With r²SCAN ΔSCF on r²SCAN+rVV10 geometries, we obtain for a surface Ti atom (bonded to 5 N, and to N of the adsorbate; level with the adsorbate-free surface's top heavy atom; one of 2 alike) beside the adsorbed product of the step N2H4 → NHNH2* + H* (N2H4 dissociates at a bond to H) on bare TiN(100) (coverage 0.86 per nm²) (remark: its lab check passed, but had no case like this; the program warned about the relaxation's electronic state; the product may have lower forms) a core-level Ti 2p3/2 binding-energy shift (relative to the substrate's own line) of 0.27 eV, an initial-state part of the Ti 2p3/2 shift (relative to the substrate's own line) of 0.37 eV and a final-state (screening) part of the Ti 2p3/2 shift (relative to the substrate's own line) of -0.10 eV. With a mean-field microkinetic model on RPBE//rev-vdW-DF2 (worse than guessing on published processes), we obtain for thermal ALD of Mo5Si3 on Si-terminated Mo5Si3(110) from MoF6, then SiH4 (doses: 10 Pa for 2 s then 100 Pa for 10 s, with 5 s purges) (remark: this model missed its lab check; some by-products' volatility is assumed; saturation is unsure, as dense layers rebuild the surface; self-limited growth, off the film's composition) a net Mo growth per cycle (300 °C) of 1.1 atoms/nm² and a net Si growth per cycle (300 °C) of 2.2 atoms/nm². With r²SCAN, we obtain for a Ga atom (bonded to 5 O; 3.67 Å from the defect) at an O vacancy (charge +2; the missing O was bonded to 2 Ga and 1 Zn; nearest metals Ga at 2.0 Å, Ga at 2.3 Å, Zn at 2.5 Å, Ga at 3.1 Å and Ga at 3.4 Å) in amorphous Ga-Zn oxide (Ga:Zn = 2:1) (remark: not checked against measurements; a learned potential made the glass; includes a lasting rearrangement of the glass; without the cell's charged background, about 0.2 eV higher per unit of positive charge; with the core hole its sign may differ) an initial-state Ga 1s binding-energy shift (relative to its element's mean in the defect-free film) of -0.03 eV and an initial-state Ga 1s binding-energy shift (relative to the same atom without the defect) of -0.11 eV. With transition-state theory on r²SCAN+rVV10, we obtain for a single Ti adatom on bare NiAl(110) (remark: this method missed its lab check on barriers) a rate per path of hopping in the second easiest direction (25 °C) of 25 s⁻¹, a rate per path of hopping in the second easiest direction (100 °C) of 4300 s⁻¹, a rate per path of hopping in the second easiest direction (250 °C) of 1.5e+06 s⁻¹ and a rate per path of hopping in the second easiest direction (400 °C) of 3.8e+07 s⁻¹. Calculations on wurtzite GaN with Be on 12.5% of the cation sites and Ge on 12.5% of the cation sites (stress-free, one quasi-random Ga36Be6Ge6N48 cell, uniform polarization reversal through the layered hexagonal structure) with LDA (remark: not checked against measurements) yield a switching barrier of 452.3 meV per formula unit, an energy of the reversed state relative to the start, with the dopants left in place of 1.2 meV per formula unit and a spontaneous polarization (half the charge switched along c) of 140.6 μC/cm². With r²SCAN with half a core hole, we obtain for an O atom (neighbours Ga at 1.85 Å (which has 5 O), Ga at 1.86 Å (4 O), Zn at 2.05 Å (5 O), Ga at 2.07 Å (6 O)) in amorphous In-Ga-Zn-O (In:Ga:Zn = 1:4:1) (defect-free, quenched sample 7, 1 eV broadening, energy scale calibrated to ZnO's measured peak) (remark: such values missed their lab check; a learned potential made the glass) a peak energy of the O K-edge absorption (5th of 5 peaks) of 547.2 eV. Calculations on COOH adsorbed on Ir(111) precovered with 1.2 (EtCp) per nm² (1.61 nm² cell) with rev-vdW-DF2 (remark: this method missed its lab check on clean surfaces) yield a formation energy (against H2O(g), CH4(g) and H2(g)) of 0.94 eV. With r²SCAN, we obtain for a substitutional aluminum impurity at the gallium site complexed with an oxygen vacancy defect (Al_{Ga}–v_{O}) in monoclinic Ga2O3 (on the O site with 3 Ga neighbours at a mean 1.91 Å and the Ga site with 6 O neighbours at a mean 2.00 Å, net spin 0 μB at charge +2 and 1 μB at charge +1, in a metastable form at charge +2) (remark: one charge is never the lowest (negative U); the pair isn't bound at some charges; one vibration describes it poorly; the host also self-traps holes; from an extrapolated curve; such barriers missed their lab check, and real ones can be far lower) a Marcus capture barrier (hole capture at charge +1) of 0.01 eV. With r²SCAN+rVV10, we obtain for a shorted capacitor of polar (Pca21) Hf0.5Zr0.5O2 (111) between Rh(111) electrodes (6 cation planes thick, ordered alloy, fcc Rh strained to fit the film, abrupt single-domain model, polarization counted from cubic fluorite, with 1 O added for each outermost cation at its top interface, polarized away from the top interface, at the interface that the polarization points toward) (remark: not checked against measurements) an areal density of contacts from the film's O to the electrode's Rh of 6.6 per nm², a shortest length of contacts from the film's O to the electrode's Rh of 2.02 Å, a mean length of contacts from the film's O to the electrode's Rh of 2.06 Å, an areal density of contacts from the film's Zr to the electrode's Rh of 17.7 per nm², a shortest length of contacts from the film's Zr to the electrode's Rh of 2.91 Å and a mean length of contacts from the film's Zr to the electrode's Rh of 3.38 Å. With RPBE, we obtain for a single W adatom on the Ru(0001) surface alloy with 25 at.% Zn in the outermost layer (remark: the same calculation in r2SCAN+rVV10 missed its lab check on metal adatoms; the added element's arrangement is assumed) an adsorption energy from the free atom (negative if bound) of -6.483 eV. With r²SCAN+rVV10, we obtain for the reaction NH2* + MeOH → OMe* + NH3 (surface group's replacement) on GaN(10-10), with one NH2 on each top Ga and one H on each top N (0.99 nm² cell) (remark: not checked against measurements) an adsorption energy before reaction (negative if bound) of -0.69 eV, a reaction energy (from the separated reactants to the separated products) of -0.47 eV, a reaction energy (from the separated reactants to the adsorbed products, before desorption) of -0.71 eV and a desorption energy of the gaseous product of 0.24 eV. With PBEsol on HSE06 geometries, we obtain for N on O's site next to Si on Zr's site in monoclinic ZrO2 (space group P21/c) (charge +2, spin 1/2, on the O site with 3 Zr at a mean 2.09 Å, about C1 symmetry, nucleus: Zr with 7 O at 2.04 to 2.33 Å, 4.4 Å from the atom with the most spin) (remark: the isotropic part is numerically unsure by about 3 MHz; the isotropic part lacks core polarization) an isotropic ⁹¹Zr hyperfine coupling a of -4.82 MHz. Calculations on wurtzite-type AlN with calcium substituted on 8.33% and hafnium on 8.33% of the cation sites ((0001) film at +3% biaxial strain, one quasi-random Al40Ca4Hf4N48 cell, lowest unconstrained path found for polarization reversal in 48 formula units) with HSE06 on r²SCAN+rVV10 geometries yield a calculated band gap (at the transition state) of 3.8 eV. Calculations on an O atom (bonded to 1 Ga and 2 Zn; 3.74 Å from the defect) at an O vacancy (charge +2; the missing O was bonded to 2 Ga and 1 Zn; nearest metals Ga at 1.9 Å, Zn at 2.6 Å, Ga at 2.6 Å, Ga at 3.3 Å and Zn at 3.4 Å) in amorphous In-Ga-Zn-O (In:Ga:Zn = 1:3:2) with r²SCAN (remark: such values missed their lab check; a learned potential made the glass) yield a quadrupole coupling C_Q of ¹⁷O of 4.96 MHz and a field-gradient asymmetry η of 0.23. Calculations on a free-standing (110) film of 6 cation layers cut from rutile (P42/mnm) SnO2 (2×1 cell, bare, doped with 2 Ga for Sn and 1 O vacancy per 43 Å² cell, dopants in the second cation layer) with PBEsol on r²SCAN+rVV10 geometries (remark: not checked against measurements) yield a solution energy (taking up β-Ga2O3 and giving off rutile SnO2) of 0.819 eV per Ga and a change on doping in the vacuum-level step (face near the dopants minus far face) of 0.01 eV. With r²SCAN, we obtain for a substitutional molybdenum impurity at the indium site complexed with a substitutional nitrogen impurity at the oxygen site (Mo_{In}–N_{O}) in bixbyite In2O3 (space group Ia-3) (charge +2, C1 symmetry, atom: the defect's N, with 1 Mo, 3 In and 5 O as neighbours) an on-site force constant (stiffest axis, with all other atoms held) of 37.5 eV/Å², an on-site force constant (middle axis, with all other atoms held) of 7.70 eV/Å² and an on-site force constant (softest axis, with all other atoms held) of 5.80 eV/Å². With HSE06-D3(BJ)//r²SCAN+rVV10 with a CCSD(T) cluster correction, we obtain for the etch step (*O)SiF3 + HF(g) → *OH + SiF4(g) (HF breaking the last Si-O back bond; once the site has reacted with 2 HF) on α-quartz SiO2(10-10) with 7.6 vicinal silanols per nm² (1.31 nm² cell) (remark: not checked against measurements) an adsorption energy before reaction (negative if bound) of -0.56 eV, a reaction energy (from the separated reactants to the separated products) of -0.21 eV, a reaction energy (from the separated reactants to the adsorbed products, before desorption) of -0.49 eV and a desorption energy of the gaseous product of 0.28 eV. Calculations on the reactant complex of the gas-phase ligand exchange Mo(CH2CHCH2)Cp(CO)2 + Al(CH3)3 → Mo(CH3)Cp(CO)2 + Al(CH2CHCH2)(CH3)2 (singlet) with ωB97M-V//ωB97X-D3(BJ) (remark: not checked against measurements) yield an enthalpy at 298 K relative to the separated reactants of -27.7 kJ/mol. With HISS, we obtain for a nitrogen interstitial defect (N_{i}) in HfZrO4 (space group Pc) (net spin 1 μB at charge 0 and 0 μB at charge -1) (remark: one vibration describes it poorly; such values missed their lab check) a Huang Rhys factor (charge 0, from the geometry of charge -1) of 60, an effective phonon energy (charge 0, along the 0/-1 configuration coordinate) of 29 meV, a Huang Rhys factor (charge -1, from the geometry of charge 0) of 40, an effective phonon energy (charge -1, along the 0/-1 configuration coordinate) of 42 meV and an emission width at 0 K (electron capture at charge 0) of 0.39 eV. Calculations on a shorted capacitor of polar (Pca21) ZrO2 (001) between Ir(110) electrodes (8 cation planes thick, fcc Ir strained to fit the film, abrupt single-domain model, polarization counted from cubic fluorite, polarized from bottom to top, with one O moved from the film's outermost layer into the electrode at the top interface, one per 80 Å², neutral cell, planes counted from the interface that the polarization points away from) with r²SCAN+rVV10 (remark: not checked against measurements; an electrode reconstructed; the defect may be spread over several sites) yield a mean cation Bader charge in cation plane 7 of 2.67 e and a mean cation Bader charge in cation plane 8 of 2.43 e. With HSE06-D3//r²SCAN+rVV10, we obtain for adsorption system of RuO4 on hydroxylated HfO2(001) (monoclinic phase), 7.6 bridging OH nm^-2 (coverage 0.95 per nm², intact) (remark: not checked against measurements) an adsorption energy (negative if bound) of -0.69 eV. With RPBE on rescaled r²SCAN geometries, we obtain for the substitutional Cu-Cl pair (both on Mo sites) in Mo (space group Im-3m) (108-site supercell, 2.87 Å apart, on lattice sites 3.15 Å apart, sharing 4 host neighbours) (remark: the same calculation in r2SCAN missed its lab check on indium's pairs in Cu and Ag) a binding energy (positive if they attract) of 0.365 eV. Calculations on a bilayer of BiTeBr (Te-Bi-Br from the bottom) on BiTeBr (Br-Bi-Te from the bottom) sliding from AcB CaB to AcB AbC stacking (sites lettered from the bottom, anions in capitals) with optB86b-vdW (remark: not checked against measurements; sensitive to the choice of valence shells) yield an energy of a shear domain wall (Frenkel-Kontorova model) of 0.562 eV/nm, an energy of a tensile domain wall (Frenkel-Kontorova model) of 0.930 eV/nm and a width of a tensile domain wall (Frenkel-Kontorova model) of 4.08 nm. With transition-state theory with Eckart tunneling on ωB97M-V//ωB97X-D3(BJ), we obtain for the ligand-exchange pathway from In(C2H5)2F + Zn(C2H5)2 to In(C2H5)3 + Zn(C2H5)F in the gas phase (remark: not checked against measurements; part of the path wasn't followed, so the barrier may be higher; overstated, as the saddle lies below the reactants) a log10 of the rate constant in cm³ molecule⁻¹ s⁻¹ (100 °C, high-pressure limit) of -11.2, a log10 of the rate constant in cm³ molecule⁻¹ s⁻¹ (200 °C, high-pressure limit) of -11.0, a log10 of the rate constant in cm³ molecule⁻¹ s⁻¹ (300 °C, high-pressure limit) of -11.4 and a log10 of the rate constant in cm³ molecule⁻¹ s⁻¹ (400 °C, high-pressure limit) of -12.0. Calculations on AlAs (space group F-43m) (in shear on (111) along [-1-12], other stresses relaxed) with r²SCAN yield a distance between the Al-As neighbours that the load stretches most (at 17.5% shear strain) of 2.493 Å, a distance between the Al-As neighbours that the load stretches most (at 21% shear strain) of 2.512 Å, a distance between the Al-As neighbours that the load stretches most (at 24.5% shear strain) of 2.536 Å and a distance between the Al-As neighbours that the load stretches most (at 28% shear strain) of 2.568 Å. Calculations on wurtzite-type ZnO with lithium substituted on 8.33% and yttrium on 8.33% of the cation sites (stress-free, one quasi-random Zn40Li4Y4O48 cell) with r²SCAN+rVV10 (remark: not checked against measurements) yield a static permittivity perpendicular to c (at fixed strain) of 9.12 and a static permittivity along c (at fixed strain) of 11.99. Calculations on polar orthorhombic (Pca21) ZrO2 with Mg on 6.25% of the cation sites and Nb on 12.5% of the cation sites (stress-free, one quasi-random Zr26Nb4Mg2O64 cell) with r²SCAN (remark: not checked against measurements) yield a Hill bulk modulus of 178 GPa and a Hill shear modulus of 96 GPa. With r²SCAN ΔSCF on r²SCAN+rVV10 geometries, we obtain for an Al atom (bonded to 3 I, and to 3 O of the surface) of intact adsorbed AlI3 on hydroxylated α-Al2O3(0001), with 15.3 bridging OH per nm² (coverage 0.73 per nm²) (remark: its lab check passed, but had no case like this) a core-level Al 2p3/2 binding-energy shift (relative to the substrate's own line) of 1.30 eV, an initial-state part of the Al 2p3/2 shift (relative to the substrate's own line) of 1.83 eV and a final-state (screening) part of the Al 2p3/2 shift (relative to the substrate's own line) of -0.53 eV. Calculations on a Ga atom (bonded to 4 O; 2.65 Å from the defect) at an O vacancy holding one H (charge -1; as H on metal; the missing O was bonded to 1 In, 2 Ga and 1 Zn; nearest metals Ga at 1.8 Å, Ga at 2.2 Å, In at 2.5 Å, Ga at 3.0 Å and Zn at 3.2 Å) in amorphous In-Ga-Zn-O (In:Ga:Zn = 3:2:1) with HSE06 on r²SCAN geometries (remark: such values missed their lab check; a learned potential made the glass; it may ionize in a larger cell; metals trap two of the electrons, and in HSE06 such forms are almost never as stable as charge +1; includes a lasting rearrangement of the glass) yield a quadrupole coupling C_Q of ⁷¹Ga of 8.9 MHz. With ωB97M-V/SMD//B3LYP-D4, we obtain for the aqueous cleavage of the Si-O bond of Si(OH)2F-OH by H3PO4 with H3O⁺ (3 further explicit waters, etchant at 1 mol/L, its parts already together, associative path) (remark: this method missed its lab check; the change with temperature is unreliable) a Gibbs energy barrier at 80 °C (largest rise from the reactants or any minimum reached first) of 60.6 kJ/mol, a log10 of the Eyring rate per bond in s⁻¹ (80 °C, 1 mol/L of preassociated etchant) of 3.9, a Gibbs energy barrier at 160 °C (largest rise from the reactants or any minimum reached first) of 79.0 kJ/mol and a log10 of the Eyring rate per bond in s⁻¹ (160 °C, 1 mol/L of preassociated etchant) of 3.4. With r²SCAN on r²SCAN+rVV10 geometries, we obtain for a C atom (bonded to 2 H, C and Al, and to Ta of the surface; one of 2 alike) of intact adsorbed AlEt3 on uncovered, distorted (100) face of TaN in its cubic phase (coverage 0.65 per nm²) (remark: the thin slab distorts; the surface is metastable, as it has a lower form) a Bader charge of C (ground state) of -0.73 e, a Bader charge of C (with the core hole, counting its charge) of -1.33 e and an adsorbate's gain of Bader electrons with the core hole (which overstates the charge transfer) of 0.38. Calculations on AlCl3(ads) → AlCl2(ads) + Cl(ads) on acac-precovered (2.5 nm⁻²) Al/Sc-terminated Al3Sc(111) (2.03 nm² cell, acac: acetylacetonate) with harmonic transition-state theory on r²SCAN+rVV10//rev-vdW-DF2 (remark: the same calculation in rev-vdW-DF2 missed its lab check on clean surfaces' barriers; the layer rearranges into a higher form than its reference, and a lower one may exist; the barrier may be too high, as the path starts above the reactants' lowest state; may be too fast, as any rise to the separated fragments isn't counted) yield a log10 of the forward rate constant in s⁻¹ (200 °C) of 3.8, a log10 of the forward rate constant in s⁻¹ (300 °C) of 5.3 and a log10 of the forward rate constant in s⁻¹ (400 °C) of 6.3.